Computed values

Formula	Space group	Functional	Maximum polar-mode LO frequency ωLO [cm-1]
Ag2Ru2O7	C2/m	r²SCAN and HSE06	866
wolframite InTaO4	P2/c, #13	r2SCAN meta-GGA	812
Si2(CN2)N2	Aea2, #41	r2SCAN meta-GGA	2478
IO3	P-1, #2	r²SCAN and r²SCAN+rVV10	921
GaAlSeS	P3m1, #156	r²SCAN and r²SCAN+rVV10	445
Sr2AlWO6	I4/mmm, #139	r²SCAN+U and HSE06	831
sillenite Bi12SiO20	-	r2SCAN meta-GGA	881
LiVO(AsO4)	Pnma	r²SCAN+U and HSE06	1025
Ba2CuO3	Immm, #71	PBEsol+U	521
Y3TaO7	P-1, #2	r2SCAN meta-GGA	764
olivine MgNiSiO4	-	r²SCAN+U and HSE06	1061
delafossite CuCoO2	R-3m, #166	r²SCAN+U	766
Sc3RhS6	R-3, #148	r2SCAN meta-GGA	375
Sr2MgSnO5	Cmc21, #36	r2SCAN meta-GGA	639
SrYAgSe2S	Cmcm, #63	r2SCAN meta-GGA	279
PbIn2S4	Pnma	r2SCAN meta-GGA	322